Crystal; System; Functional; Remark; ε(+2/+1) − E_VBM, a-InGaZnO4 [eV]; ε(+1/0) − E_VBM, a-InGaZnO4 [eV]
defect complex of an oxygen vacancy and an added sulfur atom near the a-SiO2/a-InGaZnO4 heterointerface; at a depth of 1.6 Å in amorphous SiO2 from interface 1; HSE06; "one site in one model; a metastable level; this method missed its lab check"; 1.32; 0.62